{"formula": "tetragonal FePd4", "sg": "No. 87", "xc": "r²SCAN", "density [g/cc]": 11.01, "average nearest-neighbour interatomic distance [Å]": 2.720, "lattice constant a [Å]": 6.121, "unit-cell edge length c [Å]": 3.876, "mean Pd–neighbor distance (12 nearest neighbors) [Å]": 2.740}
{"formula": "orthorhombic IrRh3Al12", "sg": "No. 44", "xc": "r²SCAN", "density [g/cc]": 5.637, "average nearest-neighbour interatomic distance [Å]": 2.501, "lattice constant a [Å]": 4.257, "b [Å]": 15.48, "unit-cell edge length c [Å]": 7.373, "mean Ir–neighbor distance (11 nearest neighbors) [Å]": 2.659}
{"formula": "Ti3VMo4Pd4", "sg": "I4mm", "xc": "r²SCAN", "density [g/cc]": 9.110, "average nearest-neighbour interatomic distance [Å]": 2.620, "lattice constant a [Å]": 4.457, "unit-cell edge length c [Å]": 18.42, "mean V–neighbor distance (14 nearest neighbors) [Å]": 2.867, "mean Ti–neighbor distance (14 nearest neighbors) [Å]": 2.885}
{"formula": "orthorhombic Zr2CoNiSi2", "sg": "No. 26", "xc": "r²SCAN", "density [g/cc]": 6.690, "average nearest-neighbour interatomic distance [Å]": 2.461, "lattice constant a [Å]": 3.802, "b [Å]": 7.190, "unit-cell edge length c [Å]": 6.470, "mean Co–neighbor distance (4 nearest neighbors) [Å]": 2.368}
{"formula": "monoclinic ordered Si0.75Ge0.25S", "sg": "No. 8", "xc": "r2SCAN+D3(BJ)", "density [g/cc]": 2.627, "average nearest-neighbour interatomic distance [Å]": 2.158, "lattice constant a [Å]": 6.678, "b [Å]": 7.956, "unit-cell edge length c [Å]": 6.986, "conventional unit-cell parameter β [°]": 103.8}
{"formula": "MnPd4Cu3Ni", "sg": "Fmm2", "xc": "GGA-PBEsol", "density [g/cc]": 10.44, "average nearest-neighbour interatomic distance [Å]": 2.547, "lattice constant a [Å]": 3.767, "b [Å]": 11.13, "unit-cell edge length c [Å]": 11.08, "mean Cu–neighbor distance (12 nearest neighbors) [Å]": 2.622}
{"formula": "monoclinic Ba2Zn3HgAl2Ge2", "sg": "No. 5", "xc": "r²SCAN", "density [g/cc]": 6.393, "average nearest-neighbour interatomic distance [Å]": 2.774, "lattice constant a [Å]": 6.290, "b [Å]": 11.44, "unit-cell edge length c [Å]": 6.289, "conventional unit-cell parameter β [°]": 91.49}
{"formula": "Sr2Sn3O8", "sg": "C2/m", "xc": "r²SCAN", "density [g/cc]": 5.605, "average nearest-neighbour interatomic distance [Å]": 2.127, "lattice constant a [Å]": 11.95, "b [Å]": 6.445, "unit-cell edge length c [Å]": 5.416, "conventional unit-cell parameter β [°]": 110.4}
{"formula": "triclinic InGaAl2B2Sb6", "sg": "No. 1", "xc": "r²SCAN", "density [g/cc]": 5.244, "average nearest-neighbour interatomic distance [Å]": 2.457, "lattice constant a [Å]": 7.234, "b [Å]": 7.245, "unit-cell edge length c [Å]": 7.305, "mean Ga–neighbor distance (4 nearest neighbors) [Å]": 2.614}
{"formula": "orthorhombic MgGePAs", "sg": "No. 24", "xc": "HSE06", "density [g/cc]": 3.623, "average nearest-neighbour interatomic distance [Å]": 2.415, "lattice constant a [Å]": 5.810, "b [Å]": 5.891, "unit-cell edge length c [Å]": 10.86, "mean Ge–neighbor distance (4 nearest neighbors) [Å]": 2.382}
{"formula": "monoclinic SrCaAl2O5", "sg": "No. 8", "xc": "HSE06", "density [g/cc]": 4.051, "average nearest-neighbour interatomic distance [Å]": 1.945, "lattice constant a [Å]": 7.622, "b [Å]": 14.71, "unit-cell edge length c [Å]": 5.326, "conventional unit-cell parameter β [°]": 134.1}
{"formula": "orthorhombic Pt4SeS3O16", "sg": "No. 44", "xc": "HSE06", "density [g/cc]": 7.174, "average nearest-neighbour interatomic distance [Å]": 1.771, "lattice constant a [Å]": 6.441, "b [Å]": 12.55, "unit-cell edge length c [Å]": 6.937, "mean Se–neighbor distance (2 nearest neighbors) [Å]": 1.678}
{"formula": "SrCaY4O8", "sg": "Amm2", "xc": "r²SCAN", "density [g/cc]": 4.998, "average nearest-neighbour interatomic distance [Å]": 2.266, "lattice constant a [Å]": 11.00, "b [Å]": 3.333, "unit-cell edge length c [Å]": 11.08, "mean Sr–neighbor distance (6 nearest neighbors) [Å]": 2.588}
{"formula": "tetragonal Ti6MoW3Rh2", "sg": "No. 107", "xc": "r²SCAN", "density [g/cc]": 10.20, "average nearest-neighbour interatomic distance [Å]": 2.711, "lattice constant a [Å]": 4.421, "unit-cell edge length c [Å]": 18.99, "mean Mo–neighbor distance (8 nearest neighbors) [Å]": 2.716, "mean W–neighbor distance (8 nearest neighbors) [Å]": 2.724}
{"formula": "monoclinic Al3BAs2P2", "sg": "No. 8", "xc": "r²SCAN", "density [g/cc]": 3.263, "average nearest-neighbour interatomic distance [Å]": 2.209, "lattice constant a [Å]": 12.60, "b [Å]": 3.772, "unit-cell edge length c [Å]": 6.591, "conventional unit-cell parameter β [°]": 99.42}
{"formula": "orthorhombic YTiCu6", "sg": "No. 25", "xc": "r²SCAN", "density [g/cc]": 7.491, "average nearest-neighbour interatomic distance [Å]": 2.537, "lattice constant a [Å]": 4.288, "b [Å]": 5.842, "unit-cell edge length c [Å]": 4.585, "mean Cu–neighbor distance (12 nearest neighbors) [Å]": 2.737}
{"formula": "tetragonal Pd5ZnBi", "sg": "No. 123", "xc": "r²SCAN", "density [g/cc]": 11.16, "average nearest-neighbour interatomic distance [Å]": 2.737, "mean Zn–neighbor distance (12 nearest neighbors) [Å]": 2.756}
{"formula": "monoclinic PdNiSi2", "sg": "No. 11", "xc": "r²SCAN", "density [g/cc]": 6.864, "average nearest-neighbour interatomic distance [Å]": 2.329, "lattice constant a [Å]": 5.367, "b [Å]": 3.403, "unit-cell edge length c [Å]": 5.863, "conventional unit-cell parameter β [°]": 90.43}
{"formula": "monoclinic WTa2Nb4", "sg": "No. 12", "xc": "r²SCAN", "density [g/cc]": 12.32, "average nearest-neighbour interatomic distance [Å]": 2.793, "lattice constant a [Å]": 18.76, "b [Å]": 4.646, "unit-cell edge length c [Å]": 2.853, "conventional unit-cell parameter β [°]": 96.10}
{"formula": "monoclinic MgGaVS3Se", "sg": "No. 8", "xc": "r²SCAN", "density [g/cc]": 3.243, "average nearest-neighbour interatomic distance [Å]": 2.318, "lattice constant a [Å]": 10.88, "b [Å]": 7.760, "unit-cell edge length c [Å]": 7.762, "conventional unit-cell parameter β [°]": 90.66}
{"formula": "orthorhombic ordered Zn0.5Cd0.5Se", "sg": "No. 31", "xc": "HSE06", "density [g/cc]": 5.144, "average nearest-neighbour interatomic distance [Å]": 2.521, "lattice constant a [Å]": 4.193, "b [Å]": 7.372, "unit-cell edge length c [Å]": 7.012, "mean Zn–neighbor distance (4 nearest neighbors) [Å]": 2.502}
{"formula": "MgCd3Ta2Pd18", "sg": "I4mm", "xc": "r²SCAN", "density [g/cc]": 11.72, "average nearest-neighbour interatomic distance [Å]": 2.754, "lattice constant a [Å]": 5.578, "unit-cell edge length c [Å]": 24.02, "mean Mg–neighbor distance (12 nearest neighbors) [Å]": 2.817, "mean Cd–neighbor distance (12 nearest neighbors) [Å]": 2.835}
{"formula": "monoclinic AuNi3In", "sg": "No. 12", "xc": "GGA-PBEsol", "density [g/cc]": 11.88, "average nearest-neighbour interatomic distance [Å]": 2.492, "lattice constant a [Å]": 12.39, "b [Å]": 4.883, "unit-cell edge length c [Å]": 4.631, "conventional unit-cell parameter β [°]": 103.2}
{"formula": "monoclinic TaNb3Ru", "sg": "No. 8", "xc": "r²SCAN", "density [g/cc]": 10.97, "average nearest-neighbour interatomic distance [Å]": 2.753, "mean Nb–neighbor distance (8 nearest neighbors) [Å]": 2.811, "mean Ta–neighbor distance (8 nearest neighbors) [Å]": 2.806}
{"formula": "cubic Mg4Rh8Al3Si", "sg": "No. 221", "xc": "r²SCAN", "density [g/cc]": 7.854, "average nearest-neighbour interatomic distance [Å]": 2.586, "lattice constant a [Å]": 6.015, "mean Si–neighbor distance (8 nearest neighbors) [Å]": 2.568, "mean Al–neighbor distance (8 nearest neighbors) [Å]": 2.617}
{"formula": "trigonal ZrTa7C4", "sg": "No. 156", "xc": "r²SCAN", "density [g/cc]": 13.74, "average nearest-neighbour interatomic distance [Å]": 2.201, "lattice constant a [Å]": 6.265, "unit-cell edge length c [Å]": 4.997, "mean Zr–neighbor distance (3 nearest neighbors) [Å]": 2.281, "mean Ta–neighbor distance (3 nearest neighbors) [Å]": 2.196}
{"formula": "orthorhombic ScMo2Al2In2", "sg": "No. 44", "xc": "r²SCAN", "density [g/cc]": 6.752, "average nearest-neighbour interatomic distance [Å]": 2.733, "lattice constant a [Å]": 5.449, "b [Å]": 6.879, "unit-cell edge length c [Å]": 6.829, "mean Al–neighbor distance (9 nearest neighbors) [Å]": 2.821}
{"formula": "TaV3Mo2Os2", "sg": "Pn-3m", "xc": "r²SCAN", "density [g/cc]": 12.93, "average nearest-neighbour interatomic distance [Å]": 2.664, "lattice constant a [Å]": 6.151, "mean Ta–neighbor distance (8 nearest neighbors) [Å]": 2.664, "mean V–neighbor distance (8 nearest neighbors) [Å]": 2.664}
{"formula": "BaTaNO2", "sg": "Imma", "xc": "r²SCAN", "density [g/cc]": 8.709, "average nearest-neighbour interatomic distance [Å]": 2.212, "lattice constant a [Å]": 5.817, "b [Å]": 8.173, "unit-cell edge length c [Å]": 5.844, "mean Ba–neighbor distance (12 nearest neighbors) [Å]": 2.907}
{"formula": "monoclinic ordered MoAs0.75P0.25", "sg": "No. 6", "xc": "r²SCAN", "density [g/cc]": 8.384, "average nearest-neighbour interatomic distance [Å]": 2.508, "lattice constant a [Å]": 5.955, "b [Å]": 3.348, "unit-cell edge length c [Å]": 6.354, "conventional unit-cell parameter β [°]": 90.22}
{"formula": "monoclinic Li2BaCd2SiGe", "sg": "No. 12", "xc": "GGA-PBEsol", "density [g/cc]": 5.201, "average nearest-neighbour interatomic distance [Å]": 2.773, "lattice constant a [Å]": 17.45, "b [Å]": 4.508, "unit-cell edge length c [Å]": 7.831, "conventional unit-cell parameter β [°]": 98.76}
{"formula": "rhombohedral ordered Sn2.5Ge0.5N4", "sg": "No. 166", "xc": "r²SCAN", "density [g/cc]": 7.275, "average nearest-neighbour interatomic distance [Å]": 2.082, "lattice constant a [Å]": 6.320, "unit-cell edge length c [Å]": 15.40, "mean Ge–neighbor distance (4 nearest neighbors) [Å]": 2.071, "mean Sn–neighbor distance (4 nearest neighbors) [Å]": 2.134}